crystal	symmetry	system	theory	remark	result
AgMgAuSiTe4	I-4	(121) facet	r²SCAN+rVV10	may be polar	surface energy 0.4 J/m²
WBO3	R-3c	-	DFT (r2SCAN)	-	magnetic moment 0.0 μB per atom